Within rev-vdW-DF2, the ligand dissociation step Mo(cyclo[CCHCHCHCH])(ad) → cyclo[CCHCHCHCH](ad) + Mo(ad) on the Si-terminated (110) facet of Mo5Si3 (remark: a much lower path may exist; DFT didn't follow the whole path) is found to have a breaking Mo-C bond distance at the TS of 4.39 Å, a rigid-slab imaginary frequency at the first-order saddle point, given as a positive number of 52 cm-1, a Q_ads^TS (Bader, net) of -0.96 e and a ΔZPE‡ (forward) of -0.03 eV.